Simulation summary

crystal; space group; case; method; remark; result
schafarzikite-type NiSb2O4; -; at 600 K; r2SCAN+U; -; "frequency at 50% cumulative lattice thermal conductivity for 100 nm grains 55 cm-1; frequency at 90% cumulative lattice thermal conductivity for 100 nm grains 344 cm-1"
monoclinic B2S2O9; C2, No. 5; -; r2SCAN+rVV10; -; "ω_max 1456 cm-1; maximum ωLO(Γ) 1456 cm-1; mean phonon frequency 634 cm-1; Debye characteristic temperature from the first moment of the phonon spectrum 1216 K; largest phonon band gap 55 cm-1; vibrational energy at 0 K 117.9 meV per atom"
InGa4Sb5; R3m; at 600 K; r2SCAN+rVV10; -; "frequency at 50% cumulative lattice thermal conductivity for 100 nm grains 54 cm-1; frequency at 90% cumulative lattice thermal conductivity for 100 nm grains 113 cm-1"
monoclinic Ag2Ga2Te3Se; C2, No. 5; at 300 K; r2SCAN+rVV10; -; "median mean free path of heat-carrying phonons 22 nm; v_median of heat-carrying phonons 1.5 km s⁻¹; median phonon lifetime (heat-carrying modes) 11 ps"
hexagonal ZnWN2; P6_3mc, No. 186; -; r²SCAN; -; "lattice vibrational free energy at 50 K 73 meV per atom; lattice vibrational free energy at 100 K 72 meV per atom; lattice vibrational free energy at 200 K 63 meV per atom; lattice vibrational free energy at 298 K 48 meV per atom; lattice vibrational free energy at 600 K -34 meV per atom; lattice vibrational free energy at 1000 K -197 meV per atom"
Hf3GaC; Cmcm; -; r²SCAN; -; "avg. on-site spring constant k of Hf 201 N/m; avg. on-site spring constant k of Ga 121 N/m; avg. on-site spring constant k of C 219 N/m"
trigonal Li3NdSb2; P-3m1, No. 164; -; HSE; -; "thermopower of the undoped material at 300 K assuming DOS-proportional scattering 116 μV K⁻¹; thermopower of the undoped material at 600 K assuming DOS-proportional scattering 90 μV K⁻¹; thermopower of the undoped material at 900 K assuming DOS-proportional scattering 77 μV K⁻¹"
triclinic ordered TiGe0.125Si0.875; P-1, No. 2; at 600 K; r²SCAN; -; "frequency at 50% cumulative lattice thermal conductivity for 100 nm grains 111 cm-1; frequency at 90% cumulative lattice thermal conductivity for 100 nm grains 229 cm-1"
RbBe2(BO3)F2; R32; -; r²SCAN; -; "max. EO coefficient rij 0.49 pm/V; largest product of the cubed refractive index and the Pockels coefficient 1.61 pm/V; max. EO figure of merit n³r/εr (εr parallel to the field) 0.33 pm/V"
tetragonal WO3; P4/ncc, No. 130; free carriers (electrons); r2SCAN + SOC; -; "300 K Seebeck coefficient when doped to 1e+18 carriers per cubic centimeter -517 μV K⁻¹; 300 K Seebeck coefficient when doped to 1e+19 carriers per cubic centimeter -319 μV K⁻¹; 300 K Seebeck coefficient when doped to 1e+20 carriers per cubic centimeter -125 μV K⁻¹; 300 K Seebeck coefficient when doped to 1e+21 carriers per cubic centimeter -16 μV K⁻¹"
orthorhombic ordered Hg0.5Cd0.5S; Pmn2_1, No. 31; valence-band holes; HSE06 + SOC; -; maximum S²σ/τ at 300 K for abs(S) ≥ 100 μV/K 8.9 ×10¹⁰ W/(m K² s)
triclinic TmWO4Cl; P-1, No. 2; at 600 K; r²SCAN; -; "frequency at 50% cumulative lattice thermal conductivity for 100 nm grains 48 cm-1; frequency at 90% cumulative lattice thermal conductivity for 100 nm grains 308 cm-1"
hexagonal K4Au6S5; P-62c, No. 190; -; r2SCAN+rVV10 and r2SCAN; signs depend on the cell's orientation; e11 component of the piezoelectric stress tensor -0.07 C/m²
rhombohedral Sr3N2; R-3, No. 148; at 300 K; r²SCAN; -; "lattice thermal conductivity κL 3.2 W m-1 K-1; lattice thermal conductivity κ_pure of isotopically pure material 3.2 W m-1 K-1; lattice thermal conductivity of a polycrystal with 100 nm grains 2.3 W m-1 K-1; lattice thermal diffusivity αL 2.0 mm²/s; heat capacity at constant volume (Cv) 1.58 MJ/(m³ K); heat-capacity-weighted anharmonic linewidth-to-frequency ratio in percent 3.7"
PrCrTeO6; P-31c; -; r2SCAN+U and HSE06; -; "clamped-ion dielectric permittivity ε(∞) 3.77; ionic dielectric constant 9.15; index of refraction (n) 1.94; birefringence δ 0.121; normal-incidence reflectivity from ε∞ 0.102; electronic polarizability 13.6 Å³ per formula unit"
cubic Cd4Te3Se; P-43m, No. 215; -; HSE; -; "clamped-ion dielectric permittivity ε(∞) 6.86; index of refraction (n) 2.62; birefringence δ 0.000; normal-incidence reflectivity from ε∞ 0.200; electronic polarizability 41.7 Å³ per formula unit"